Simulation summary

When β-MoNi4 (-0.75% [110] uniaxial strain) is calculated with DFT-LDA, the density of states within about 0.2 eV of the Fermi level is 1.025 states/eV per atom. When Bi2Te3-type In2Te3 (space group R-3m) (+2.25% shear strain between [1-100] and [11-20]) is calculated with rVV10, the density of states within about 0.2 eV of the Fermi level is 0.317 states/eV per atom, the energy relative to the unstrained cell is 1.023 meV/atom and the shear stress is 0.445 GPa. We ran HSE on Nb7Mo (space group P4/mmm) (-0.75% biaxial strain in the (110) plane) and found that its density of states within about 0.2 eV of the Fermi level is 0.987 states/eV per atom, its energy relative to the unstrained cell is 0.756 meV/atom and its mean in-plane stress, positive in tension is -0.986 GPa. When tetragonal Ca2Co2O5 (space group No. 123) is calculated with PBEsol+SOC (remark: not the ground state; doubtful), the density of states within about 0.2 eV of the Fermi level is 0.879 states/eV per atom and the largest spin moment on one atom is 1.227 μB. We ran LDA (VWN) on tetragonal YFe2Ge2 (space group No. 139) and found that its density of states within about 0.2 eV of the Fermi level is 1.026 states/eV per atom, its spin polarisation near the Fermi level is -35.12 % and its largest spin moment on one atom is 0.363 μB. When hexagonal FeCoSi (space group No. 194) is calculated with PBEsol+SOC, the density of states within about 0.2 eV of the Fermi level is 1.041 states/eV per atom, the largest spin moment on one atom is 1.874 μB and the largest orbital moment on one atom, in size is 0.058 μB. When Hf2RuPt3Si4 (space group P-4m2) (at 15 GPa) is calculated with r²SCAN, the density of states within about 0.2 eV of the Fermi level is 0.308 states/eV per atom. We ran r²SCAN+rVV10 on V8Ni (space group I4/mmm) and found that its density of states within about 0.2 eV of the Fermi level is 0.963 states/eV per atom. When rhombohedral Mg2Sc2Pt3 (space group No. 166) (+3% biaxial strain parallel to (0001)) is calculated with SCAN+rVV10, the density of states within about 0.2 eV of the Fermi level is 0.539 states/eV per atom, the energy relative to the unstrained cell is 20.82 meV/atom and the mean in-plane stress, positive in tension is 6.286 GPa. We ran GGA-PBEsol on layered perovskite Sr2MoO4 (space group No. 139) and found that its density of states within about 0.2 eV of the Fermi level is 0.359 states/eV per atom. We ran HSE on tetragonal Cr5Cu (space group No. 123) and found that its density of states within about 0.2 eV of the Fermi level is 0.653 states/eV per atom. We ran HSE on α-RuI3 (space group No. 148) and found that its density of states within about 0.2 eV of the Fermi level is 1.002 states/eV per atom.